Relaxed structures from a DFT study of these cases:
- an O vacancy with added Cl near the interface of monoclinic HfO2(001) on amorphous SiO2
- an O vacancy near the interface of monoclinic HfO2(001) on amorphous SiO2

They can include metastable forms and reference structures, such as a clean host or a free molecule. Learned potentials proposed many of the starting structures, and made any amorphous part.

A periodic cell (ClHf50O177Si39, net moment 1 μB), relaxed in r2SCAN:
267
Lattice="11.4649 0 0 0.1224 11.5557 0 0 0 26.6217" pbc="T T T"
O 0.536 4.086 0.046
O 10.516 1.834 0.088
O 2.911 8.657 0.114
O 7.959 8.824 0.08
O 3.473 11.331 0.07
O 1.206 6.736 0.226
O 6.193 4.173 0.281
O 2.805 2.307 0.503
O 9.661 5.322 0.497
O 0.614 9.322 0.536
O 7.48 0.251 0.617
Hf 5.707 11.406 0.661
O 5.481 7.01 0.766
Hf 3.569 6.791 0.97
Hf 10.017 9.028 0.969
Hf 0.805 2.25 1.206
Hf 7.793 4.508 1.227
Hf 9.153 0.797 1.391
Hf 4.764 3.209 1.373
Hf 0.154 5.593 1.575
Hf 2.439 10.125 1.551
O 3.635 4.903 1.734
Hf 6.852 8.002 1.662
O 1.215 0.331 1.759
O 8.339 2.7 1.786
O 5.879 9.74 1.869
O 10.657 7.369 1.991
O 5.51 1.466 2.354
O 7.782 6.187 2.448
O 10.166 10.707 2.399
O 0.946 3.791 2.527
O 3.325 8.377 2.577
O 10.843 1.77 2.724
O 8.643 8.695 2.708
O 6.327 4.047 2.8
O 1.712 6.297 2.805
O 3.897 10.997 2.756
O 3.596 2.886 3.228
O 10.356 5.139 3.218
O 8.183 0.585 3.28
O 1.292 9.772 3.283
O 5.936 7.618 3.493
Hf 0.25 0.034 3.648
Hf 7.181 2.321 3.665
Hf 2.659 4.647 3.682
Hf 9.531 7 3.7
Hf 4.875 9.38 3.732
Hf 4.014 1.081 4.012
Hf 10.897 3.376 4.136
Hf 1.807 7.958 4.124
Hf 8.714 10.327 4.088
Hf 6.359 5.718 4.152
O 1.974 0.839 4.377
O 4.358 5.451 4.439
O 6.696 10.072 4.432
O 8.888 3.079 4.476
O 11.261 7.593 4.553
O 5.91 1.349 5.022
O 1.346 3.674 5.071
O 8.262 5.964 5.098
O 10.595 10.581 5.05
O 3.692 8.288 5.155
O 11.186 1.504 5.323
O 4.407 10.762 5.324
O 6.634 3.821 5.353
O 2.104 6.119 5.39
O 8.99 8.425 5.359
O 3.638 2.066 5.898
O 10.535 4.418 5.936
O 1.408 8.985 5.927
O 8.326 11.322 5.924
O 6.004 6.628 6.041
Hf 1.631 1.776 6.267
Hf 8.516 4.095 6.319
Hf 3.971 6.429 6.344
Hf 10.889 8.667 6.34
Hf 6.324 10.999 6.263
Hf 9.946 0.453 6.708
Hf 5.362 2.794 6.685
Hf 0.806 5.112 6.749
Hf 3.143 9.703 6.735
Hf 7.751 7.387 6.77
O 2.139 11.469 6.997
O 8.998 2.266 7.084
O 4.397 4.579 7.073
O 6.768 9.166 7.076
O 11.358 6.909 7.219
O 6.262 1.091 7.631
O 1.683 3.409 7.66
O 8.624 5.699 7.741
O 10.945 10.315 7.664
O 4.058 8.004 7.766
O 0.135 1.339 7.936
O 4.84 10.566 7.894
O 7.048 3.679 7.951
O 2.488 5.984 8.003
O 9.399 8.257 8.037
O 8.91 0.139 8.537
O 4.345 2.5 8.532
O 2.067 9.362 8.523
O 11.189 4.777 8.582
O 6.734 7.096 8.67
Hf 7.955 1.931 8.879
Hf 3.402 4.305 8.898
Hf 5.753 8.868 8.915
Hf 1.103 11.158 8.876
Hf 10.272 6.58 9.062
Hf 4.83 0.631 9.224
Hf 0.151 2.966 9.31
Hf 7.171 5.252 9.397
Hf 2.541 7.598 9.433
Hf 9.46 9.892 9.407
O 2.767 0.353 9.541
O 7.458 9.621 9.725
O 9.669 2.553 9.788
O 5.146 4.967 9.802
O 0.581 7.133 9.927
O 6.723 0.849 10.229
O 2.059 3.321 10.199
O 11.363 10.162 10.255
O 9.015 5.447 10.363
O 4.517 7.811 10.39
O 7.387 3.352 10.504
O 5.18 10.308 10.482
O 0.467 1.096 10.578
O 2.894 5.691 10.623
O 9.732 7.981 10.735
O 4.424 1.583 11.029
O 2.208 8.824 11.121
Hf 2.444 1.545 11.166
O 11.3 3.93 11.223
O 9.066 10.991 11.203
O 6.764 6.159 11.474
Hf 9.245 3.664 11.561
Hf 4.772 5.924 11.612
Hf 7.11 10.573 11.597
Hf 0.134 8.287 11.739
Hf 6.19 2.242 11.775
Hf 3.99 9.365 11.831
Hf 10.724 0.028 11.973
Hf 1.552 4.712 12.004
O 5.014 3.921 12.408
Hf 8.39 7.09 12.389
O 7.479 8.821 12.385
O 1.513 6.931 12.63
Cl 2.45 11.162 12.576
O 9.583 1.786 12.69
O 2.549 2.974 12.749
O 10.981 9.801 12.756
O 7.233 0.71 12.903
O 9.382 4.955 13.049
O 4.111 7.67 12.98
O 7.58 3.161 13.057
O 5.279 10.636 13.069
O 10.473 7.091 13.202
O 3.319 5.39 13.285
O 4.814 1.737 13.543
Si 3.985 3.226 13.499
Si 8.243 1.8 13.638
O 0.511 4.827 13.646
Si 2.792 6.898 13.62
O 0.072 0.606 13.75
Si 10.596 5.585 13.922
Si 4.945 0.209 14.226
O 7.871 6.771 14.298
O 1.354 9.782 14.552
Si 0.473 11.153 14.934
O 3.837 3.536 15.04
O 2.453 7.428 15.108
O 3.731 11.51 15.065
O 8.16 1.743 15.264
O 6.08 0.284 15.364
O 10.381 5.296 15.501
O 10.556 10.641 15.611
O 9.321 8.338 15.724
Si 1.781 8.774 15.74
Si 8.113 7.258 15.805
O 1.278 0.252 16.122
Si 6.843 1.423 16.219
O 5.927 2.769 16.445
O 6.758 7.877 16.402
Si 10.41 9.259 16.434
Si 2.886 11.219 16.401
Si 4.528 3.619 16.488
O 0.407 8.531 16.538
O 2.827 9.612 16.658
O 4.639 5.205 16.782
O 8.556 6.173 16.963
Si 10.017 5.483 17.065
O 3.451 3.028 17.528
O 4.522 7.732 17.634
O 3.425 0.396 17.671
O 7.179 0.785 17.665
O 11.2 6.397 17.684
Si 6.048 8.308 17.773
Si 4.029 6.207 17.916
O 9.9 9.603 17.907
O 6.337 9.886 17.894
O 2.414 6.15 18.036
O 9.962 4.23 18.125
Si 3.018 1.774 18.431
O 1.433 1.764 18.706
Si 0.951 6.267 18.739
Si 6.971 11.127 18.719
O 10.757 0.205 19.166
O 6.591 7.637 19.159
O 4.757 5.713 19.278
Si 9.923 10.455 19.262
O 8.36 10.828 19.525
Si 10.639 4.14 19.629
O 0.6 4.931 19.597
O 0.927 7.58 19.662
Si 0.301 1.316 19.776
O 3.87 1.858 19.788
O 5.808 11.466 19.777
Si 6.027 6.39 20.02
O 10.872 2.617 20.086
O 7.242 5.359 20.245
O 10.595 9.484 20.377
O 1.787 9.9 20.475
Si 0.587 8.8 20.63
Si 4.718 0.816 20.682
O 9.705 4.803 20.779
O 1.065 0.787 21.117
Si 8.254 4.963 21.448
O 5.443 6.806 21.482
Si 2.143 11.088 21.538
O 3.723 11.483 21.485
O 5.751 1.665 21.574
O 5.194 4.176 22.004
O 7.718 3.543 22.077
O 0.572 8.304 22.17
Si 6.221 2.974 22.37
Si 5.028 5.689 22.576
O 8.257 6.156 22.578
O 1.705 10.524 23.013
O 3.545 5.834 23.132
Si 0.754 9.258 23.456
O 6.019 5.828 23.848
O 6.102 2.491 23.92
Si 7.42 6.598 23.92
O 10.788 9.765 23.982
O 7.151 8.166 24.201
O 10.167 0.678 24.31
O 11.229 2.99 24.405
O 1.749 4.628 24.378
O 8.298 10.417 24.488
O 3.567 1.449 24.58
Si 3.24 5.174 24.588
O 1.376 8.374 24.643
O 10.77 5.529 24.738
Si 9.828 10.754 24.799
Si 4.845 2.443 24.91
O 4.184 3.904 24.968
Si 0.351 4.353 25.055
Si 11.112 1.608 25.188
O 8.206 6.032 25.222
Si 7.293 9.4 25.264
O 1.154 1.082 25.645
O 3.461 6.234 25.727
Si 9.724 6.234 25.744
O 5.964 10.188 25.699
Si 2.785 1.105 25.963
O 10.178 7.74 25.997
Si 1.41 8.221 26.233
O 5.252 1.832 26.374
O 9.992 10.771 26.419

A periodic cell (ClHf50O177Si39, charge -1), relaxed in r2SCAN:
267
Lattice="11.4649 0 0 0.1224 11.5557 0 0 0 26.6217" pbc="T T T"
O 10.51 1.846 0.097
O 0.527 4.1 0.052
O 2.896 8.671 0.115
O 7.949 8.833 0.084
O 3.463 11.344 0.066
O 1.192 6.746 0.222
O 6.197 4.189 0.278
O 2.789 2.321 0.494
O 9.649 5.337 0.495
O 0.6 9.334 0.54
O 7.47 0.267 0.616
Hf 5.695 11.422 0.681
O 5.47 7.031 0.764
Hf 3.558 6.809 0.978
Hf 10.005 9.041 0.983
Hf 0.795 2.261 1.22
Hf 7.789 4.518 1.239
Hf 9.14 0.808 1.405
Hf 4.761 3.226 1.375
Hf 0.145 5.606 1.587
Hf 2.428 10.14 1.559
O 3.629 4.918 1.723
Hf 6.843 8.01 1.675
O 1.206 0.344 1.76
O 8.337 2.712 1.792
O 5.882 9.755 1.873
O 10.645 7.379 1.992
O 5.501 1.477 2.345
O 10.156 10.716 2.401
O 0.934 3.804 2.53
O 7.773 6.196 2.456
O 3.318 8.391 2.576
O 10.832 1.778 2.733
O 8.635 8.704 2.715
O 3.896 11.01 2.742
O 6.317 4.054 2.799
O 1.709 6.311 2.798
O 3.583 2.901 3.208
O 10.346 5.151 3.222
O 8.169 0.594 3.281
O 1.285 9.788 3.284
O 5.924 7.629 3.492
Hf 0.237 0.048 3.667
Hf 7.171 2.335 3.681
Hf 2.651 4.661 3.686
Hf 9.524 7.014 3.718
Hf 4.87 9.398 3.739
Hf 4.001 1.099 4.011
Hf 1.804 7.975 4.136
Hf 8.704 10.339 4.109
Hf 10.884 3.386 4.154
Hf 6.355 5.728 4.166
O 1.96 0.852 4.373
O 4.351 5.467 4.428
O 6.687 10.075 4.441
O 8.877 3.081 4.489
O 11.26 7.608 4.552
O 5.893 1.364 5.015
O 1.335 3.696 5.066
O 8.259 5.976 5.107
O 10.588 10.597 5.056
O 3.693 8.309 5.156
O 11.177 1.522 5.34
O 6.624 3.833 5.348
O 4.393 10.79 5.313
O 2.099 6.137 5.381
O 8.991 8.437 5.365
O 3.619 2.101 5.859
O 10.521 4.427 5.944
O 1.412 8.999 5.93
O 8.317 11.336 5.926
O 5.999 6.646 6.035
Hf 1.625 1.789 6.28
Hf 8.498 4.091 6.349
Hf 3.965 6.45 6.343
Hf 6.307 11.006 6.282
Hf 10.89 8.688 6.351
Hf 5.341 2.808 6.693
Hf 0.792 5.132 6.749
Hf 9.915 0.478 6.751
Hf 7.751 7.392 6.789
Hf 3.158 9.727 6.751
O 2.135 11.482 6.993
O 8.971 2.283 7.117
O 4.384 4.602 7.052
O 6.795 9.176 7.088
O 11.354 6.925 7.218
O 6.277 1.107 7.601
O 1.648 3.431 7.648
O 10.946 10.328 7.668
O 8.632 5.699 7.763
O 4.059 8.012 7.766
O 7.003 3.717 7.941
O 4.859 10.577 7.888
O 0.133 1.345 7.952
O 2.479 5.999 7.989
O 9.4 8.262 8.045
O 4.229 2.498 8.457
O 2.065 9.363 8.521
O 8.883 0.125 8.552
O 11.178 4.793 8.587
O 6.715 7.09 8.657
Hf 7.835 1.924 8.925
Hf 3.388 4.3 8.871
Hf 5.76 8.883 8.918
Hf 1.109 11.161 8.879
Hf 10.267 6.594 9.079
Hf 4.915 0.7 9.265
Hf 0.108 2.981 9.313
Hf 7.171 5.258 9.412
Hf 2.543 7.597 9.427
Hf 9.453 9.901 9.422
O 2.778 0.346 9.527
O 9.658 2.546 9.796
O 5.133 4.947 9.795
O 7.473 9.549 9.76
O 0.59 7.141 9.918
O 2.057 3.308 10.193
O 6.846 0.644 10.329
O 11.376 10.157 10.263
O 9.02 5.49 10.411
O 4.513 7.793 10.389
O 7.438 3.42 10.509
O 5.188 10.271 10.494
O 0.466 1.084 10.595
O 2.879 5.682 10.618
O 9.757 7.976 10.746
Hf 2.439 1.534 11.105
O 4.406 1.543 11.063
O 2.219 8.821 11.123
O 11.313 3.936 11.224
O 9.096 10.905 11.257
O 6.743 6.139 11.469
Hf 9.248 3.615 11.575
Hf 4.763 5.882 11.607
Hf 7.125 10.516 11.643
Hf 6.209 2.221 11.655
Hf 0.147 8.279 11.736
Hf 4.008 9.33 11.819
Hf 10.733 0.005 11.979
Hf 1.57 4.689 12.011
O 5.012 3.879 12.396
Hf 8.421 7.021 12.357
O 7.529 8.745 12.407
O 1.516 6.934 12.636
Cl 2.522 11.173 12.563
O 9.588 1.731 12.717
O 2.559 2.942 12.735
O 11.054 9.793 12.786
O 7.217 0.665 12.924
O 7.593 3.13 13.008
O 4.117 7.673 12.996
O 9.411 4.909 13.077
O 5.308 10.553 13.098
O 10.487 7.066 13.2
O 3.325 5.392 13.273
O 4.814 1.659 13.542
Si 4.011 3.131 13.47
Si 8.217 1.768 13.62
Si 2.798 6.89 13.616
O 0.153 0.621 13.721
O 0.542 4.814 13.664
Si 10.62 5.566 13.926
Si 4.972 0.149 14.231
O 7.89 6.713 14.293
O 1.423 9.794 14.552
Si 0.525 11.163 14.904
O 3.857 3.504 15.002
O 2.466 7.414 15.112
O 3.774 11.405 15.091
O 8.149 1.744 15.255
O 6.094 0.246 15.383
O 10.425 5.315 15.52
O 10.591 10.661 15.56
O 9.267 8.397 15.681
Si 1.776 8.753 15.733
Si 8.112 7.258 15.772
O 1.311 0.256 16.114
Si 6.847 1.405 16.213
O 5.923 2.744 16.449
O 6.745 7.853 16.38
Si 10.398 9.279 16.371
Si 2.896 11.176 16.414
Si 4.524 3.592 16.455
O 0.363 8.493 16.453
O 2.775 9.578 16.718
O 4.629 5.178 16.76
O 8.589 6.218 16.965
Si 10.038 5.511 17.072
O 3.439 2.999 17.491
O 4.524 7.709 17.626
O 3.43 0.363 17.684
O 7.191 0.773 17.666
O 11.211 6.418 17.724
Si 6.049 8.289 17.754
Si 4.036 6.181 17.898
O 9.925 9.637 17.856
O 6.336 9.868 17.887
O 2.423 6.122 18.039
O 9.969 4.254 18.134
Si 3.022 1.755 18.414
O 1.44 1.755 18.707
Si 6.977 11.109 18.708
Si 0.972 6.263 18.759
O 6.594 7.621 19.143
O 10.758 0.207 19.178
Si 9.935 10.447 19.233
O 4.772 5.684 19.256
O 8.368 10.798 19.509
Si 10.642 4.149 19.636
O 0.61 4.931 19.62
O 0.988 7.575 19.684
Si 0.305 1.32 19.777
O 3.887 1.858 19.765
O 5.821 11.454 19.776
Si 6.028 6.377 20.006
O 10.875 2.622 20.081
O 7.247 5.354 20.245
O 10.61 9.457 20.33
O 1.795 9.917 20.475
Si 0.606 8.804 20.625
Si 4.732 0.82 20.666
O 9.708 4.804 20.793
O 1.07 0.8 21.122
Si 8.255 4.972 21.455
O 5.43 6.8 21.461
Si 2.151 11.103 21.54
O 3.732 11.499 21.479
O 5.767 1.676 21.551
O 5.186 4.178 21.999
O 7.714 3.557 22.093
O 0.57 8.328 22.17
Si 6.216 2.98 22.369
Si 5.02 5.693 22.569
O 8.253 6.178 22.571
O 1.716 10.537 23.014
O 3.539 5.844 23.13
Si 0.751 9.28 23.46
O 6.018 5.839 23.833
O 6.084 2.487 23.911
Si 7.415 6.617 23.916
O 10.785 9.798 23.971
O 7.135 8.181 24.203
O 10.145 0.7 24.319
O 11.221 3.004 24.413
O 1.743 4.638 24.381
O 8.291 10.422 24.488
O 3.551 1.465 24.578
Si 3.234 5.19 24.591
O 1.363 8.393 24.646
O 10.767 5.543 24.74
Si 9.818 10.77 24.805
Si 4.831 2.453 24.91
O 4.184 3.921 24.957
Si 0.345 4.367 25.064
Si 11.1 1.621 25.197
O 8.205 6.046 25.209
Si 7.282 9.413 25.275
O 1.141 1.081 25.634
O 3.454 6.253 25.725
Si 9.719 6.251 25.745
O 5.955 10.205 25.704
Si 2.769 1.116 25.963
O 10.169 7.758 25.993
Si 1.395 8.234 26.239
O 5.241 1.848 26.372
O 9.984 10.78 26.421

A periodic cell (ClHf50O177Si39, net moment 1 μB), relaxed in r2SCAN:
267
Lattice="11.4649 0 0 0.1224 11.5557 0 0 0 26.6217" pbc="T T T"
O 0.539 4.085 0.028
O 10.498 1.838 0.075
O 2.891 8.654 0.092
O 7.948 8.841 0.094
O 3.456 11.324 0.071
O 1.187 6.736 0.205
O 6.15 4.17 0.274
O 2.782 2.3 0.493
O 9.663 5.303 0.525
O 0.595 9.319 0.514
O 7.46 0.256 0.605
O 5.468 7.015 0.748
Hf 5.686 11.408 0.66
Hf 3.555 6.79 0.943
Hf 10.001 9.028 0.966
Hf 0.784 2.245 1.196
Hf 7.757 4.509 1.211
Hf 9.13 0.801 1.382
Hf 4.73 3.203 1.368
Hf 2.413 10.115 1.541
Hf 0.141 5.591 1.568
O 3.609 4.906 1.726
Hf 6.831 8.003 1.663
O 1.193 0.326 1.755
O 8.31 2.703 1.776
O 5.856 9.741 1.869
O 10.642 7.37 1.991
O 5.481 1.459 2.348
O 7.757 6.181 2.441
O 10.138 10.706 2.387
O 0.919 3.786 2.514
O 3.298 8.37 2.563
O 10.817 1.764 2.716
O 8.621 8.688 2.709
O 6.301 4.042 2.794
O 1.685 6.292 2.806
O 3.864 10.986 2.761
O 3.558 2.876 3.214
O 10.342 5.139 3.222
O 8.154 0.58 3.27
O 1.255 9.759 3.266
O 5.904 7.607 3.484
Hf 0.219 0.025 3.639
Hf 7.152 2.316 3.66
Hf 2.629 4.64 3.676
Hf 9.508 6.991 3.696
Hf 4.844 9.372 3.731
Hf 3.982 1.075 4.008
Hf 10.864 3.371 4.129
Hf 6.329 5.709 4.149
Hf 1.779 7.953 4.116
Hf 8.679 10.323 4.084
O 1.942 0.819 4.379
O 4.329 5.431 4.442
O 6.663 10.06 4.433
O 8.857 3.071 4.474
O 11.236 7.578 4.558
O 5.878 1.34 5.017
O 10.56 10.573 5.044
O 1.311 3.668 5.058
O 8.232 5.953 5.096
O 3.659 8.277 5.15
O 11.153 1.492 5.321
O 4.379 10.751 5.33
O 6.605 3.811 5.355
O 2.075 6.111 5.391
O 8.96 8.412 5.36
O 3.601 2.07 5.881
O 10.499 4.404 5.938
O 1.373 8.994 5.911
O 8.29 11.312 5.919
O 5.971 6.62 6.033
Hf 1.596 1.765 6.262
Hf 8.482 4.083 6.325
Hf 3.94 6.408 6.345
Hf 10.859 8.654 6.336
Hf 6.288 10.987 6.27
Hf 9.912 0.436 6.706
Hf 5.328 2.775 6.681
Hf 0.769 5.106 6.743
Hf 3.107 9.688 6.735
Hf 7.72 7.366 6.768
O 2.131 11.471 7.018
O 8.954 2.247 7.083
O 4.38 4.57 7.087
O 6.722 9.148 7.075
O 11.33 6.904 7.231
O 6.214 1.072 7.634
O 1.63 3.398 7.638
O 8.582 5.681 7.746
O 10.9 10.299 7.664
O 4.022 7.989 7.764
O 0.099 1.312 7.934
O 4.792 10.555 7.913
O 7.014 3.657 7.965
O 2.454 5.96 8.006
O 9.357 8.233 8.027
O 8.849 0.111 8.526
O 4.292 2.469 8.505
O 2.016 9.334 8.504
O 11.15 4.769 8.582
O 6.679 7.066 8.666
Hf 7.897 1.891 8.866
Hf 3.358 4.281 8.906
Hf 5.708 8.847 8.905
Hf 1.092 11.145 8.886
Hf 10.236 6.57 9.074
Hf 4.712 0.632 9.251
Hf 0.103 2.953 9.293
Hf 7.096 5.237 9.421
Hf 2.491 7.574 9.439
Hf 9.427 9.857 9.387
O 2.708 0.343 9.613
O 7.422 9.594 9.703
O 9.609 2.514 9.764
O 5.086 4.901 9.847
O 0.539 7.152 9.941
O 2.054 3.232 10.136
O 6.594 0.852 10.241
O 11.321 10.148 10.259
O 8.947 5.441 10.378
O 4.493 7.738 10.394
O 7.326 3.309 10.511
O 5.157 10.256 10.492
O 0.423 1.053 10.559
O 2.816 5.63 10.659
O 9.678 7.975 10.716
O 4.328 1.686 11.043
O 2.234 8.835 11.078
O 11.213 3.883 11.171
O 9.008 10.969 11.174
Hf 2.292 1.557 11.328
Hf 9.218 3.639 11.544
O 6.692 6.094 11.496
Hf 7.089 10.498 11.588
Hf 4.682 5.863 11.671
Hf 6.147 2.22 11.778
Hf 0.118 8.315 11.756
Hf 4.027 9.242 11.831
Hf 10.666 0.023 11.927
Hf 1.571 4.429 12.019
Hf 8.366 7.027 12.348
O 7.429 8.752 12.331
O 5.005 3.882 12.513
Cl 2.702 11.115 12.596
O 9.57 1.743 12.706
O 10.971 9.849 12.782
O 7.21 0.682 12.872
O 2.625 2.857 12.942
O 1.448 7.292 12.868
O 9.333 4.924 13.045
O 4.135 7.628 13.044
O 7.538 3.114 13.064
O 10.404 7.081 13.14
O 5.403 10.526 13.088
O 3.183 5.431 13.273
O 0.327 0.703 13.511
O 4.856 1.606 13.645
Si 8.222 1.76 13.63
Si 4.074 3.088 13.614
O 0.479 4.877 13.559
Si 2.744 6.941 13.701
Si 10.558 5.592 13.882
Si 5.052 0.049 14.288
O 7.949 6.828 14.311
O 1.446 9.886 14.527
Si 0.645 11.322 14.786
O 3.971 3.583 15.097
O 2.493 7.489 15.22
O 3.919 11.138 15.163
O 8.215 1.705 15.253
O 6.192 0.215 15.408
O 10.377 5.291 15.47
O 9.047 8.863 15.493
O 10.681 10.938 15.463
Si 8.174 7.508 15.742
Si 1.655 8.804 15.714
O 1.476 0.454 15.932
Si 6.93 1.381 16.245
O 0.138 8.538 16.2
Si 10.314 9.543 16.199
O 6.753 7.841 16.416
Si 2.909 11.175 16.42
O 6.029 2.73 16.473
Si 4.663 3.622 16.544
O 4.828 5.198 16.845
O 2.513 9.643 16.826
O 8.925 6.673 16.949
Si 10.197 5.681 17.03
O 0.104 6.373 17.525
O 3.564 3.028 17.556
O 3.471 0.384 17.661
O 7.272 0.776 17.703
O 4.589 7.745 17.718
O 9.929 9.862 17.718
Si 6.119 8.315 17.809
O 6.412 9.892 17.905
Si 4.195 6.187 17.976
O 2.608 6.03 18.138
O 9.969 4.515 18.18
Si 3.085 1.766 18.425
O 1.498 1.785 18.685
Si 1.138 6.264 18.749
Si 7.04 11.119 18.752
O 10.805 0.263 19.198
O 6.7 7.669 19.196
Si 9.985 10.504 19.181
O 4.935 5.696 19.328
O 1.111 7.624 19.607
O 8.427 10.808 19.552
Si 10.676 4.256 19.652
O 0.648 5.017 19.661
Si 0.353 1.388 19.763
O 3.925 1.835 19.789
O 5.867 11.449 19.806
O 10.912 2.699 19.986
Si 6.16 6.427 20.079
O 10.671 9.427 20.178
O 7.38 5.412 20.32
O 1.826 9.984 20.454
Si 0.672 8.833 20.553
Si 4.772 0.811 20.7
O 9.797 4.814 20.899
O 1.116 0.875 21.117
Si 8.337 4.971 21.545
O 5.531 6.832 21.528
Si 2.168 11.152 21.541
O 3.761 11.511 21.519
O 5.811 1.675 21.572
O 5.245 4.189 21.988
O 7.764 3.547 22.134
O 0.588 8.361 22.103
Si 6.256 2.983 22.384
Si 5.06 5.692 22.579
O 8.307 6.14 22.696
O 1.696 10.567 23
O 3.561 5.831 23.098
Si 0.748 9.285 23.417
O 6.086 2.498 23.928
O 6.013 5.801 23.884
O 10.773 9.773 23.944
Si 7.406 6.579 23.994
O 7.134 8.148 24.241
O 10.148 0.68 24.3
O 1.709 4.692 24.338
O 11.245 2.979 24.389
O 8.284 10.407 24.48
O 3.547 1.433 24.572
Si 3.22 5.184 24.553
O 1.354 8.39 24.611
O 10.709 5.499 24.741
Si 9.816 10.75 24.783
Si 4.816 2.44 24.901
O 4.131 3.892 24.937
Si 0.334 4.356 25.04
Si 11.1 1.603 25.177
O 8.152 6.017 25.326
Si 7.28 9.403 25.276
O 1.135 1.063 25.642
O 3.454 6.236 25.699
O 5.948 10.19 25.699
Si 9.7 6.216 25.774
Si 2.766 1.094 25.957
O 10.153 7.726 25.997
Si 1.391 8.221 26.204
O 5.22 1.831 26.367
O 9.982 10.765 26.402
